Computed values

Formula & Symmetry & System & Method & Result \\
\hline
TlCu$_2$SbS$_4$ & P3$_1$21 & - & HSE06 & computed least direct gap 1.66 eV; computed band gap with spin-orbit coupling 1.62 eV; density 5.19 g/cm³; energy above competing phases 42 meV/atom \\
Hf$_2$BiS(10$\bar{1}$3) surface & P6$_3$/mmc & - & r2SCAN & surface energy 0.8 J/m² \\
BaNi3O6 & C2/m & temperature: 300 & Boltzmann equation in r²SCAN & mean width of the phonons, as a share of their frequency, in r2SCAN at 300 K 0.8 %; share of the lattice thermal conductivity that is tunnelling between modes at 300 K by the Boltzmann equation in r2SCAN 1.86 % \\
Ag2BaSnTe4 & Ama2 & temperature: 300 & Boltzmann equation in PET-MAD, on a structure that the potential relaxed and DFT didn't & share of the lattice thermal conductivity that is tunnelling between modes at 300 K by the Boltzmann equation in a learned potential 21.76 %; share of the heat-carrying phonons' scattering that is by four-phonon collisions at 300 K by the Boltzmann equation in a learned potential 11.6 %; free path beyond which half of the heat is carried at 300 K by the Boltzmann equation in a learned potential 34.8 nm; lattice thermal conductivity along a at 300 K by the Boltzmann equation in a learned potential 0.62 W/(m K); lattice thermal conductivity along b at 300 K by the Boltzmann equation in a learned potential 0.43 W/(m K); lattice thermal conductivity along c at 300 K by the Boltzmann equation in a learned potential 0.60 W/(m K) \\
dolomite CaMg(CO3)2 & R-3 & - & r2SCAN & lattice thermal conductivity in its best direction at 300 K by the Boltzmann equation in r2SCAN 7.64 W/(m K) \\
KBaBi$_2$O$_6$ & Fm$\bar{3}$m & - & r2SCAN & net magnetic moment 0.0 μB per atom \\
HfWTe & P4/nmm & - & r2SCAN & formation energy 0.0 eV per atom \\
ZrNbC$_2$ & P4/mmm & spin-orbit: if heavy & anisotropic Eliashberg theory in r²SCAN & superconducting temperature by anisotropic Eliashberg theory in r2SCAN, with any correction for spin-orbit coupling 11.5 K \\
Mo$_2$TcSi & P4$_2$/mmc & spin-orbit: if heavy & r2SCAN & logarithmic mean energy of the phonons that couple in r2SCAN, with any correction for spin-orbit coupling 22.0 meV; London penetration depth without defects in r2SCAN, with any correction for spin-orbit coupling 41 nm; coherence length without defects in r2SCAN, with any correction for spin-orbit coupling 150 nm; spread of the superconducting gap over the Fermi surface in r2SCAN, with any correction for spin-orbit coupling 54 %; product of λ and the phonons' mean square energy in r2SCAN, with any correction for spin-orbit coupling 344 meV² \\
Li$_4$ZnP$_2$ & R3m & - & r²SCAN+rVV10 & bulk modulus 55 GPa \\
Mg3Ta3Pd4 & P4/mmm & spin-orbit: if heavy & the Boltzmann equation for a metal (on r²SCAN's electron-phonon coupling, with PBEsol's spin-orbit correction) & phonon-limited resistivity at 300 K in r2SCAN, with any correction for spin-orbit coupling 20.79 μΩ cm; phonon-limited resistivity at 300 K along the best direction in r2SCAN, with any correction for spin-orbit coupling 16.45 μΩ cm; ratio of the highest to the lowest resistivity by direction in r2SCAN, with any correction for spin-orbit coupling 2.68; mean free path of electrons at 300 K in r2SCAN, with any correction for spin-orbit coupling 8.0 nm; Drude lifetime of the electrons at 300 K in r2SCAN, with any correction for spin-orbit coupling 11.8 fs; resistivity at 300 K of a square wire 8 nm wide in r2SCAN, with any correction for spin-orbit coupling 27.3 μΩ cm \\
Mg3NiO4 & P4/mmm & temperature: 300, grain: 20 & Boltzmann equation in PET-OMat, on a structure that the potential relaxed and DFT didn't & mean lattice thermal conductivity at 300 K by the Boltzmann equation in a learned potential 24.54 W/(m K); lattice thermal conductivity in its best direction at 300 K by the Boltzmann equation in a learned potential 26.27 W/(m K); lattice thermal conductivity in its worst direction at 300 K by the Boltzmann equation in a learned potential 21.07 W/(m K); ratio of the best direction's lattice thermal conductivity to the worst's at 300 K by the Boltzmann equation in a learned potential 1.25; mean lattice thermal conductivity with one isotope of each element at 300 K by the Boltzmann equation in a learned potential 25.82 W/(m K); mean width of the phonons, as a share of their frequency, at 300 K by the Boltzmann equation in a learned potential 1.16 % \\